Simulation summary

crystal	case	functional	remark	result
dissociation of adsorbed Al(CH3)2Cl into Al(CH3)2* and Cl* on Al-terminated ZrAl3(110) (D0₂₃ structure)	-	harmonic transition-state theory on r2SCAN+rVV10//rev-vdW-DF2	the same calculation in rev-vdW-DF2 missed its lab check on barriers	log10 of the forward rate constant in s⁻¹ at 200 °C 11.2; log10 of the forward rate constant in s⁻¹ at 300 °C 11.5; log10 of the forward rate constant in s⁻¹ at 400 °C 11.6; log10(k_rev/s⁻¹) at 300 °C, per site at unit coverages 11.4; log10 of the reaction probability per gas-surface collision at 300 °C 0.0
fragmentation of surface-bound SiH3N(CH3)2 into N(CH3)2 and SiH3 adsorbates on Si-terminated NbSi2(10-12) after preadsorption of 5.2 × 10¹⁴ I atoms/cm²	lateral cell area: 1.53 nm²	harmonic transition-state theory on r2SCAN+rVV10//rev-vdW-DF2	the same calculation in rev-vdW-DF2 missed its lab check on clean surfaces' barriers; an adsorbed state may be short-lived; the layer rearranges into a higher form than its reference, and a lower one may exist; may be too fast, as any rise to the separated fragments isn't counted; further bonds break past the saddle	log10 of the forward rate constant in s⁻¹ at 200 °C -4.6; log10 of the forward rate constant in s⁻¹ at 300 °C -1.8; log10 of the forward rate constant in s⁻¹ at 400 °C 0.3
CH3OH* dissociation to CH3O* + H* on O/Ir(111) with 9.7 O atoms/nm²	lateral cell area: 1.03 nm²	harmonic transition-state theory on r2SCAN+rVV10//rev-vdW-DF2	the same calculation in rev-vdW-DF2 missed its lab check on clean surfaces' barriers; the layer rearranges into a higher form than its reference, and a lower one may exist; the barrier may be too high, as the path starts above the reactants' lowest state; the search may have missed a lower arrangement of the layer	log10 of the forward rate constant in s⁻¹ at 200 °C -1.5; log10 of the forward rate constant in s⁻¹ at 300 °C 0.9; log10 of the forward rate constant in s⁻¹ at 400 °C 2.6; log10(k_rev/s⁻¹) at 300 °C, per site at unit coverages 8.9
CH3CH* → CH3* + CH* on Al-terminated Ni2Al3(10-11)	-	harmonic transition-state theory on rev-vdW-DF2	this method missed its lab check on barriers	log10 of the forward rate constant in s⁻¹ at 200 °C -1.9; log10 of the forward rate constant in s⁻¹ at 300 °C 0.9; log10 of the forward rate constant in s⁻¹ at 400 °C 2.8; log10(k_rev/s⁻¹) at 300 °C, per site at unit coverages -9.4
splitting of SiH3SiH2SiH2* into SiH3SiH2* + SiH2* on the mixed silicon/titanium-terminated Ti5Si3(0001) surface	-	harmonic transition-state theory on RPBE//rev-vdW-DF2	the program warned about an electronic state; an adsorbate has partly split; only an estimate, as no saddle converged	log10 of the forward rate constant in s⁻¹ at 200 °C 3.7; log10 of the forward rate constant in s⁻¹ at 300 °C 5.3; log10 of the forward rate constant in s⁻¹ at 400 °C 6.5
the reaction Ni(Me-amd)* → Ni(CH3NC(CH3)NCH2)* + H* on Al-terminated NiAl(100)	Me-amd: N,N'-dimethylacetamidinate	harmonic transition-state theory on RPBE//rev-vdW-DF2	the barrier may be too low, as DFT didn't follow the whole path	log10 of the forward rate constant in s⁻¹ at 200 °C 7.2; log10 of the forward rate constant in s⁻¹ at 300 °C 8.3; log10 of the forward rate constant in s⁻¹ at 400 °C 9.0; log10(k_rev/s⁻¹) at 300 °C, per site at unit coverages 3.9
reaction Co(iPr-amd)2* + O* → Co(iPr-amd)* + CH3CH(CH3)NC(CH3)(O)NCH(CH3)CH3* on Co(0001)	iPr-amd: N,N'-diisopropylacetamidinate	harmonic transition-state theory on optB88-vdW//rev-vdW-DF2	the same calculation in rev-vdW-DF2 missed its lab check on barriers; close to its periodic image, so may depend on the cell's size; the barrier may be too low, as DFT didn't follow the whole path; the barrier may be far too high, as the path may not begin at the reactant's lowest pose; only an estimate, as no saddle converged	200 °C forward rate constant per site at unit coverages, log10(k/s⁻¹) -17.8; 300 °C forward rate constant per site at unit coverages, log10(k/s⁻¹) -13.1; 400 °C forward rate constant per site at unit coverages, log10(k/s⁻¹) -9.9; log10(k_rev/s⁻¹) at 300 °C, per site at unit coverages -3.0
splitting of adsorbed H2 into 2 hydrogen adatoms on the (211) surface of rhodium precovered with 2.2 ethylcyclopentadienyl ligands per square nanometer	lateral cell area: 1.78 nm²	harmonic transition-state theory on RPBE//rev-vdW-DF2	it may split as it lands; the layer rearranges into a higher form than its reference, and a lower one may exist; the search may have missed a lower arrangement of the layer	log10 of the forward rate constant in s⁻¹ at 200 °C 9.6; log10 of the forward rate constant in s⁻¹ at 300 °C 10.0; log10 of the forward rate constant in s⁻¹ at 400 °C 10.2
reaction CuI* + H* → Cu* + HI* on Al-terminated θ-CuAl2(001) precovered with 19.2 H per nm²	lateral cell area: 1.46 nm²	harmonic transition-state theory on RPBE//rev-vdW-DF2	the layer rearranges into a higher form than its reference, and a lower one may exist; the path's real top is probably higher; only an estimate, as no saddle converged	200 °C forward rate constant per site at unit coverages, log10(k/s⁻¹) -5.6; 300 °C forward rate constant per site at unit coverages, log10(k/s⁻¹) -2.5; 400 °C forward rate constant per site at unit coverages, log10(k/s⁻¹) -0.3
reaction Me-amd* → CH3CNCH3* + CH3N* on Co/Si-terminated CoSi2(110)	Me-amd: N,N'-dimethylacetamidinate	harmonic transition-state theory on r2SCAN+rVV10//rev-vdW-DF2	the same calculation in rev-vdW-DF2 missed its lab check on barriers	log10 of the forward rate constant in s⁻¹ at 200 °C 5.4; log10 of the forward rate constant in s⁻¹ at 300 °C 6.6; log10 of the forward rate constant in s⁻¹ at 400 °C 7.4; log10(k_rev/s⁻¹) at 300 °C, per site at unit coverages -1.1
dissociation of adsorbed SiH3Cl into adsorbed SiH3 and Cl on F-covered, Si-terminated tetragonal MoSi2(112) (16.9 F nm⁻²)	lateral cell area: 1.24 nm²	harmonic transition-state theory on rev-vdW-DF2	this method missed its lab check on clean surfaces' barriers; the surface itself rearranges; the layer has a lower arrangement that the search missed; may include a further rebuilding of the surface	log10 of the forward rate constant in s⁻¹ at 200 °C -19.5; log10 of the forward rate constant in s⁻¹ at 300 °C -14.1; log10 of the forward rate constant in s⁻¹ at 400 °C -10.4
SiIOCH(CH3)2* → SiOCH(CH3)2* + I* on the Si/Ti-terminated C54-TiSi2(131) surface (lattice parameters a < b < c)	-	harmonic transition-state theory on r2SCAN+rVV10//rev-vdW-DF2	the same calculation in rev-vdW-DF2 missed its lab check on barriers	log10 of the forward rate constant in s⁻¹ at 200 °C 11.5; log10 of the forward rate constant in s⁻¹ at 300 °C 11.7; log10 of the forward rate constant in s⁻¹ at 400 °C 11.8; log10(k_rev/s⁻¹) at 300 °C, per site at unit coverages 9.1
the reaction CCHCHCC* → CCHCHC* + C* on Al/Ru-terminated RuAl(110)	-	harmonic transition-state theory on rev-vdW-DF2	this method missed its lab check on barriers	log10 of the forward rate constant in s⁻¹ at 200 °C 0.4; log10 of the forward rate constant in s⁻¹ at 300 °C 2.6; log10 of the forward rate constant in s⁻¹ at 400 °C 4.1; log10(k_rev/s⁻¹) at 300 °C, per site at unit coverages 0.5
dissociation Rh(PF3)2* → Rh(PF3)* + PF3* on the Si-terminated RhSi(011) surface (MnP structure, axis setting b < a < c) precovered with 12.6 Si atoms per nm²	lateral cell area: 1.58 nm²	harmonic transition-state theory on RPBE//rev-vdW-DF2	the barrier may be too high, as the path starts above the reactants' lowest state; the search may have missed a lower arrangement of the layer	log10 of the forward rate constant in s⁻¹ at 200 °C 3.0; log10 of the forward rate constant in s⁻¹ at 300 °C 4.8; log10 of the forward rate constant in s⁻¹ at 400 °C 6.0; log10(k_rev/s⁻¹) at 300 °C, per site at unit coverages 4.6
surface step AlCl2* + CuCl* → AlCl3* + Cu* on the Al/Cu-terminated (001) surface of η2-CuAl, indexed with b < c < a	-	harmonic transition-state theory on optB88-vdW//rev-vdW-DF2	the same calculation in rev-vdW-DF2 missed its lab check on barriers; the saddle is only one stage's, and another may be higher; DFT didn't follow the whole path	200 °C forward rate constant per site at unit coverages, log10(k/s⁻¹) 10.6; 300 °C forward rate constant per site at unit coverages, log10(k/s⁻¹) 11.0; 400 °C forward rate constant per site at unit coverages, log10(k/s⁻¹) 11.2; log10(k_rev/s⁻¹) at 300 °C, per site at unit coverages 11.0
reaction AlH3(N(CH3)3)* → AlH3* + N(CH3)3* on Al/Co-terminated CoAl(110) precovered with 6.6 Cl per nm²	lateral cell area: 0.91 nm²	harmonic transition-state theory on RPBE//rev-vdW-DF2	the layer rearranges into a higher form than its reference, and a lower one may exist; no saddle was found on the path; may be too fast, as any rise to the separated fragments isn't counted	log10 of the forward rate constant in s⁻¹ at 200 °C 9.7; log10 of the forward rate constant in s⁻¹ at 300 °C 10.9; log10 of the forward rate constant in s⁻¹ at 400 °C 11.7
the reaction Ru(EtCp)(dmpd)* → Ru(dmpd)* + (EtCp)* on Ru(10-15) precovered with 11.8 H per nm²	1.69 nm² cell, dmpd: 2,4-dimethylpentadienyl	harmonic transition-state theory on r2SCAN+rVV10//rev-vdW-DF2	the same calculation in rev-vdW-DF2 missed its lab check on clean surfaces' barriers; the barrier may be far too high, as the path may not begin at the reactant's lowest pose; DFT didn't follow the whole path; may be too fast, as any rise to the separated fragments isn't counted	log10 of the forward rate constant in s⁻¹ at 200 °C -4.9; log10 of the forward rate constant in s⁻¹ at 300 °C -1.7; log10 of the forward rate constant in s⁻¹ at 400 °C 0.5; decadic logarithm of the reactive sticking coefficient at 300 °C in the absence of blocking by the layer 0.0
the reaction SiHCl3* → SiCl3* + H* on Si-terminated IrSi(011) (axes b < a < c) precovered with 7.6 Si per nm²	1.57 nm² cell	harmonic transition-state theory on rev-vdW-DF2	this method missed its lab check on clean surfaces' barriers; may be too fast, as any rise to the separated fragments isn't counted	log10 of the forward rate constant in s⁻¹ at 200 °C 10.3; log10 of the forward rate constant in s⁻¹ at 300 °C 10.6; log10 of the forward rate constant in s⁻¹ at 400 °C 10.8; log10 of the reaction probability per gas-surface collision at 300 °C -1.7
the reaction MoO2Br2* → MoOBr2* + O* on Mo(321) precovered with 5.4 Al per nm²	1.11 nm² cell	harmonic transition-state theory on RPBE//rev-vdW-DF2	it may split as it lands; may be too fast, as any rise to the separated fragments isn't counted	log10 of the forward rate constant in s⁻¹ at 200 °C 10.0; log10 of the forward rate constant in s⁻¹ at 300 °C 10.6; log10 of the forward rate constant in s⁻¹ at 400 °C 11.0
the reaction TiO(CH3CH(CH3)O)2* → TiO(CH3CH(CH3)O)* + CH3CH(CH3)O* on N/Ti-terminated TiN(100)	-	harmonic transition-state theory on rev-vdW-DF2	this method missed its lab check on barriers	log10 of the forward rate constant in s⁻¹ at 200 °C -8.4; log10 of the forward rate constant in s⁻¹ at 300 °C -4.7; log10 of the forward rate constant in s⁻¹ at 400 °C -2.2; log10(k_rev/s⁻¹) at 300 °C, per site at unit coverages 5.7
reaction SiH3CH3* → CH3* + SiH3* on Si-terminated tetragonal WSi2(112) precovered with 4.0 N(CH3)2 per nm²	lateral cell area: 1.24 nm²	harmonic transition-state theory on RPBE//rev-vdW-DF2	the barrier may be too low, as DFT didn't follow the whole path; the reactant is unbound in this method, so this means little	log10 of the forward rate constant in s⁻¹ at 200 °C -9.5; log10 of the forward rate constant in s⁻¹ at 300 °C -5.6; log10 of the forward rate constant in s⁻¹ at 400 °C -2.8
reaction Co(iPr-amd)2* → Co(CH3CH(CH2)NC(CH3)NCH(CH3)CH3)(iPr-amd)* + H* on Co/Si-terminated CoSi(100) precovered with 0.6 iPr-amd per nm²	1.56 nm² cell, iPr-amd: N,N'-diisopropylacetamidinate	harmonic transition-state theory on optB88-vdW//rev-vdW-DF2	the same calculation in rev-vdW-DF2 missed its lab check on clean surfaces' barriers; an adsorbed state may be short-lived; the barrier may be far too high, as the path may not begin at the reactant's lowest pose; may be too fast, as any rise to the separated fragments isn't counted	log10 of the forward rate constant in s⁻¹ at 200 °C -3.6; log10 of the forward rate constant in s⁻¹ at 300 °C -0.9; log10 of the forward rate constant in s⁻¹ at 400 °C 1.0
reaction Al(CH3)2Cl* → Al(CH3)2* + Cl* on Al-terminated γ-TiAl(110) precovered with 6.6 I per nm²	lateral cell area: 1.37 nm²	harmonic transition-state theory on r2SCAN+rVV10//rev-vdW-DF2	the same calculation in rev-vdW-DF2 missed its lab check on clean surfaces' barriers; the surface itself rearranges; the layer rearranges into a higher form than its reference, and a lower one may exist; an adsorbed state may be short-lived; may include a further rebuilding of the surface; the slab's lower magnetic state isn't used; may be too fast, as any rise to the separated fragments isn't counted	log10 of the forward rate constant in s⁻¹ at 200 °C 3.9; log10 of the forward rate constant in s⁻¹ at 300 °C 5.3; log10 of the forward rate constant in s⁻¹ at 400 °C 6.3
reaction NiCp(NO)* → Ni(NO)* + (Cp)* on Si-terminated NiSi2(111) precovered with 15.6 Ni per nm²	lateral cell area: 1.15 nm²	harmonic transition-state theory on rev-vdW-DF2	this method missed its lab check on clean surfaces' barriers; the surface itself rearranges; may be too fast, as any rise to the separated fragments isn't counted	log10 of the forward rate constant in s⁻¹ at 200 °C 6.2; log10 of the forward rate constant in s⁻¹ at 300 °C 7.3; log10 of the forward rate constant in s⁻¹ at 400 °C 8.1; log10 of the reaction probability per gas-surface collision at 300 °C 0.0
reaction Sc(Me-amd)2* + H* → Sc(Me-amd)* + HMe-amd* on Sc/Si-terminated ScSi(010) (axes c < a < b)	HMe-amd: N,N'-dimethylacetamidine, Me-amd: N,N'-dimethylacetamidinate	harmonic transition-state theory on rev-vdW-DF2	this method missed its lab check on barriers; the saddle is only one stage's, and another may be higher; DFT didn't follow the whole path	200 °C forward rate constant per site at unit coverages, log10(k/s⁻¹) -18.9; 300 °C forward rate constant per site at unit coverages, log10(k/s⁻¹) -13.3; 400 °C forward rate constant per site at unit coverages, log10(k/s⁻¹) -9.4; log10(k_rev/s⁻¹) at 300 °C, per site at unit coverages 10.1
reaction Hf(HN(CH3)2)(N(CH3)2)3N* → Hf(N(CH3)2)3N* + HN(CH3)2* on Hf/N-terminated HfN(100)	-	harmonic transition-state theory on r2SCAN+rVV10//rev-vdW-DF2	the same calculation in rev-vdW-DF2 missed its lab check on barriers; only an estimate, as no saddle converged	log10 of the forward rate constant in s⁻¹ at 200 °C 3.6; log10 of the forward rate constant in s⁻¹ at 300 °C 5.7; log10 of the forward rate constant in s⁻¹ at 400 °C 7.1; log10(k_rev/s⁻¹) at 300 °C, per site at unit coverages 1.5
reaction AlH3(N(CH3)3)* → AlH3* + N(CH3)3* on Al/Sc-terminated Al3Sc(111) precovered with 5.2 I per nm²	lateral cell area: 1.16 nm²	harmonic transition-state theory on optB88-vdW//rev-vdW-DF2	the same calculation in rev-vdW-DF2 missed its lab check on clean surfaces' barriers; the layer rearranges into a higher form than its reference, and a lower one may exist; no saddle was found on the path; may be too fast, as any rise to the separated fragments isn't counted	log10 of the forward rate constant in s⁻¹ at 200 °C 2.3; log10 of the forward rate constant in s⁻¹ at 300 °C 4.5; log10 of the forward rate constant in s⁻¹ at 400 °C 6.0
PtO(CH2CHCH2)* fragmentation step giving PtO* + CH2CHCH2* on an Pt(111) slab	-	harmonic transition-state theory on optB88-vdW//rev-vdW-DF2	the same calculation in rev-vdW-DF2 missed its lab check on barriers; DFT didn't follow the whole path	log10 of the forward rate constant in s⁻¹ at 200 °C 7.7; log10 of the forward rate constant in s⁻¹ at 300 °C 8.6; log10 of the forward rate constant in s⁻¹ at 400 °C 9.2; log10(k_rev/s⁻¹) at 300 °C, per site at unit coverages 6.7